Calculated properties

Q: What does r2SCAN+rVV10 give for a free-standing ZrO2 slab (parent phase: monoclinic P21/c, orientation: (-101), cation layers: 8) (H2O adsorbed on both faces, 2 per 35 Å² on each) (remark: the same calculation in HSE06 missed its lab check; sensitive to the arrangement of H; the k-mesh can miss a band edge)?
A: The ionisation energy I from bulk Ev (mean of top and bottom faces) is 6.58 eV.

Task: estimate the HSE06 on r2SCAN+rVV10 geometries result for an unsupported (010) nanosheet comprising 5 cationic layers of orthorhombic Pca21-HfO2 (uncapped clean surfaces, c-axis polar) (remark: not checked against measurements; it may have no barrier to the lower form; only metastable; the k-mesh can miss a band edge).
Answer: ionization energy of the surface with the higher vacuum level 8.15 eV, ionisation potential referenced to the lower of the two faces' vacuum levels 8.08 eV, electron affinity referenced to the higher of the slab's two vacuum levels 3.00 eV, EEA on the low-vacuum-level side of the slab 2.93 eV and theoretical E_gap (counting any surface states) 5.15 eV

Q: What does r2SCAN+rVV10 give for a T-phase (P42/nmc) Hf0.5Zr0.5O2 (112) film with 8 layers of metal ions and vacuum on both sides (indexed on a 3.6 × 3.6 × 5.2 Å cell, Hf and Zr in alternate planes, with 1 × (3 O replaced by 2 N) on each face per 37 Å² cell) (remark: the same calculation in HSE06 missed its lab check; it may have no barrier to the lower form; only metastable; the k-mesh can miss a band edge)?
A: The ionisation energy from the bulk band edge (face with the higher vacuum level) is 6.30 eV and the ionisation potential from the bulk valence band maximum at the lower-vacuum-level face is 6.22 eV.